DFT results

With ωB97X-D3(BJ), we obtain for the gas-phase abstraction reaction of Cl atoms with IrH(CO)4 to give Ir(CO)4 and HCl a ΔS‡(298 K, 1 bar) relative to separated reactants on the doublet surface of -105.4 J/(mol K) and a ZPE contribution to ΔH‡ relative to the separated reactants on the doublet surface of -6.1 kJ/mol.
Calculations on the gas-phase conversion of AlCl3 to Al(PH2)Cl2 via protonolysis by PH3 with release of HCl with ωB97X-D3(BJ) yield a S(TS) − S(separated reactants) at 298 K and 1 bar on the singlet spin surface of -139.5 J/(mol K) and a ZPE contribution to ΔH‡ relative to the separated reactants on the singlet surface of -2.8 kJ/mol.
Calculations on the gas-phase silylation Ir(acac)(CO)2 + Si2Cl6 → Ir(SiCl3)(CO)2 + SiCl3OC(CH3)(CHC(CH3)(O)) (acac: acetylacetonate) with ωB97X-D3(BJ) yield a S(TS) − S(separated reactants) at 298 K and 1 bar on the singlet spin surface of -187.1 J/(mol K) and a ZPE contribution to ΔH‡ relative to the separated reactants on the singlet surface of -0.2 kJ/mol.
With ωB97X-D3(BJ), we obtain for the gas-phase insertion TaH3Cp2 + SiH2 → TaH2(SiH3)Cp2 a S(TS) − S(separated reactants) at 298 K and 1 bar on the singlet spin surface of -153.9 J/(mol K) and a ZPE contribution to ΔH‡ relative to the separated reactants on the singlet surface of 12.0 kJ/mol.
With ωB97X-D3(BJ), we obtain for the gas-phase ligand exchange TaH3Cp2 + Al(CH3)3 → TaH3(CH3)Cp + Al(CH3)2Cp a S(TS) − S(separated reactants) at 298 K and 1 bar on the singlet spin surface of -203.0 J/(mol K) and a ZPE contribution to ΔH‡ relative to the separated reactants on the singlet surface of 10.7 kJ/mol.
Calculations on the gas-phase conversion of InF3 to In(PH2)F2 via protonolysis by PH3 with release of HF with ωB97X-D3(BJ) yield a S(TS) − S(separated reactants) at 298 K and 1 bar on the singlet spin surface of -144.6 J/(mol K) and a ZPE contribution to ΔH‡ relative to the separated reactants on the singlet surface of 0.4 kJ/mol.
Calculations on the vapor-phase ligand metathesis of TiBr4 with GeH4 giving TiHBr3 and GeH3Br with ωB97X-D3(BJ) yield a S(TS) − S(separated reactants) at 298 K and 1 bar on the singlet spin surface of -125.2 J/(mol K) and a ZPE contribution to ΔH‡ relative to the separated reactants on the singlet surface of 2.8 kJ/mol.
Calculations on the gas-phase conversion of ReCl5 to ReCl4I via protonolysis by HI with release of HCl with ωB97X-D3(BJ) (ωB97X-V for some structures) yield an activation entropy ΔS‡ at 298 K and 1 bar (triplet pathway, relative to isolated reactants) of -139.8 J/(mol K) and a zero-point energy contribution to the activation enthalpy relative to the separated reactants on the triplet pathway of -3.0 kJ/mol.
With ωB97X-D3(BJ), we obtain for the gas-phase ligand exchange Rh(hfac)(CO)2 + Zn(C2H5)2 → Rh(C2H5)(CO)2 + Zn(C2H5)(hfac) (hfac: hexafluoroacetylacetonate) a S(TS) − S(separated reactants) at 298 K and 1 bar on the singlet spin surface of -195.3 J/(mol K) and a ZPE contribution to ΔH‡ relative to the separated reactants on the singlet surface of 1.7 kJ/mol.
With ωB97X-D3(BJ), we obtain for the insertion SiH(CH3)3(g) + GeH2(g) → CH3GeH2SiH(CH3)CH3(g) a S(TS) − S(separated reactants) at 298 K and 1 bar on the singlet spin surface of -159.2 J/(mol K) and a ZPE contribution to ΔH‡ relative to the separated reactants on the singlet surface of 11.7 kJ/mol.
With ωB97X-D3(BJ), we obtain for the gas-phase ligand exchange TaBr5 + SiH(CH3)3 → TaHBr4 + SiBr(CH3)3 a S(TS) − S(separated reactants) at 298 K and 1 bar on the singlet spin surface of -172.9 J/(mol K) and a ZPE contribution to ΔH‡ relative to the separated reactants on the singlet surface of 3.3 kJ/mol.
With ωB97X-D3(BJ), we obtain for the gas-phase protolysis SiHCl2I + HI → SiCl2I2 + H2 a S(TS) − S(separated reactants) at 298 K and 1 bar on the singlet spin surface of -143.8 J/(mol K) and a ZPE contribution to ΔH‡ relative to the separated reactants on the singlet surface of 0.8 kJ/mol.
Calculations on the vapor-phase ligand metathesis of SiBr4 with SiH(CH3)3 giving SiHBr3 and SiBr(CH3)3 with ωB97X-D3(BJ) yield a S(TS) − S(separated reactants) at 298 K and 1 bar on the singlet spin surface of -160.2 J/(mol K) and a ZPE contribution to ΔH‡ relative to the separated reactants on the singlet surface of 3.3 kJ/mol.
With ωB97X-D3(BJ), we obtain for the gas-phase silylation SnCl2 + SiHCl3 → Sn(SiCl3)Cl + HCl a S(TS) − S(separated reactants) at 298 K and 1 bar on the singlet spin surface of -156.8 J/(mol K) and a ZPE contribution to ΔH‡ relative to the separated reactants on the singlet surface of -7.7 kJ/mol.
With ωB97X-D3(BJ), we obtain for the gas-phase protolysis Ru(Me-amd)2(CO)2 + HN(CH3)2 → Ru(N(CH3)2)(Me-amd)(CO)2 + HMe-amd (HMe-amd: N,N'-dimethylacetamidine, Me-amd: N,N'-dimethylacetamidinate) a S(TS) − S(separated reactants) at 298 K and 1 bar on the singlet spin surface of -214.2 J/(mol K) and a ZPE contribution to ΔH‡ relative to the separated reactants on the singlet surface of -1.4 kJ/mol.
With ωB97X-D3(BJ), we obtain for the gas-phase protonolysis VOCl3 + CH3CH(CH3)OH → VO(CH3CH(CH3)O)Cl2 + HCl a S(TS) − S(separated reactants) at 298 K and 1 bar on the singlet spin surface of -176.8 J/(mol K) and a ZPE contribution to ΔH‡ relative to the separated reactants on the singlet surface of -10.5 kJ/mol.
Calculations on the gas-phase protolysis RhCp(CO)2 + CH3SH → Rh(CH3S)(CO)2 + CpH with ωB97X-D3(BJ) yield a S(TS) − S(separated reactants) at 298 K and 1 bar on the singlet spin surface of -174.4 J/(mol K) and a ZPE contribution to ΔH‡ relative to the separated reactants on the singlet surface of -5.1 kJ/mol.
With ωB97X-D3(BJ), we obtain for the gas-phase silylation NbH3Cp2 + Si2H6 → NbH2(SiH3)Cp2 + SiH4 a S(TS) − S(separated reactants) at 298 K and 1 bar on the singlet spin surface of -169.0 J/(mol K) and a ZPE contribution to ΔH‡ relative to the separated reactants on the singlet surface of 10.7 kJ/mol.
Calculations on the gas-phase protolysis Ru(Me-amd)2(CO)2 + (CH3)3CNH2 → Ru((CH3)3CNH)(Me-amd)(CO)2 + HMe-amd (HMe-amd: N,N'-dimethylacetamidine, Me-amd: N,N'-dimethylacetamidinate) with ωB97X-D3(BJ) yield a S(TS) − S(separated reactants) at 298 K and 1 bar on the singlet spin surface of -212.3 J/(mol K) and a ZPE contribution to ΔH‡ relative to the separated reactants on the singlet surface of -0.6 kJ/mol.
Calculations on the gas-phase protolysis VOCl3 + (CH3)2NNH2 → VO(CH3N(CH3)NH)Cl2 + HCl with ωB97X-D3(BJ) yield a S(TS) − S(separated reactants) at 298 K and 1 bar on the singlet spin surface of -193.3 J/(mol K) and a ZPE contribution to ΔH‡ relative to the separated reactants on the singlet surface of -1.8 kJ/mol.